We ran r²SCAN on tetragonal Mg3ZrIr4 (P4/mmm, tetragonal) and found that its formation energy is -0.61 eV atom⁻¹.
We ran r²SCAN on tetragonal LaLuCu2O2S2 (P4mm, tetragonal) and found that its formation energy is -2.21 eV atom⁻¹.
We ran r²SCAN on monoclinic La2Rh2Al3 (C2/m, monoclinic) and found that its formation energy is -0.83 eV atom⁻¹.
We ran r²SCAN on rhombohedral Na2ErPuO6 (R-3, rhombohedral) and found that its formation energy is -2.69 eV atom⁻¹.
When rhombohedral CsTl2InCl6 (R-3, rhombohedral) is calculated with r²SCAN+rVV10, the formation energy is -1.54 eV atom⁻¹.
We ran r²SCAN+rVV10 on CsTlCdBr4 (P21/m) and found that its formation energy is -1.30 eV atom⁻¹.
We ran r²SCAN on monoclinic Pt2AgAu (C2/m, monoclinic) and found that its formation energy is -0.02 eV atom⁻¹.
We ran r²SCAN on tetragonal ScMg2 (I4/mmm, tetragonal) and found that its formation energy is -0.03 eV atom⁻¹.
We ran r²SCAN+U on orthorhombic K4U3O10 (Cmmm, orthorhombic) and found that its formation energy is -3.01 eV atom⁻¹.
When tetragonal La3Ru2Pd (P4/mmm, tetragonal) is calculated with r²SCAN, the formation energy is -0.34 eV atom⁻¹.
We ran r²SCAN on ZrNb3 (Immm) and found that its formation energy is 0.07 eV atom⁻¹.
We ran r²SCAN on hexagonal Zr5Ge3N (P63/mcm, hexagonal) and found that its formation energy is -1.18 eV atom⁻¹.
We ran r²SCAN on LaAuAl2 (Cmcm) and found that its formation energy is -0.67 eV atom⁻¹.
We ran r²SCAN+rVV10 on triclinic C14H14O3S (P-1, triclinic) and found that its formation energy is -0.19 eV atom⁻¹.
We ran r²SCAN on orthorhombic Sc3Zn3Ga2 (Cmcm, orthorhombic) and found that its formation energy is -0.50 eV atom⁻¹.
We ran r²SCAN on CaGdCuS3 (Cmcm) and found that its formation energy is -1.87 eV atom⁻¹.
When cubic Rb2UPuSe6 (Fm-3m, cubic) is calculated with r²SCAN+rVV10, the formation energy is -1.37 eV atom⁻¹.
We ran r²SCAN+rVV10 on monoclinic RaYAgS3 (C2/m, monoclinic) and found that its formation energy is -1.85 eV atom⁻¹.
When orthorhombic CuMgPtO4 (Imma, orthorhombic) is calculated with r²SCAN, the formation energy is -1.30 eV atom⁻¹.
When B2 europium sulphide is calculated with r²SCAN, the formation energy is -2.12 eV atom⁻¹. In experiments on EuS (Fm-3m), the formation enthalpy is -106.7 kcal/mol, or -2.313 eV/atom (298 K).
We ran r²SCAN on Ta6MoMn5 (Cmmm) and found that its formation energy is -0.11 eV atom⁻¹.
We ran r²SCAN on rhombohedral Na2Zn3Cl8 (R-3m, rhombohedral) and found that its formation energy is -1.57 eV atom⁻¹.
We ran r²SCAN+U on orthorhombic FrMgFeF6 (Imma, orthorhombic) and found that its formation energy is -3.19 eV atom⁻¹.
When cubic Ni2PdSn (Fm-3m, cubic) is calculated with r²SCAN, the formation energy is -0.18 eV atom⁻¹.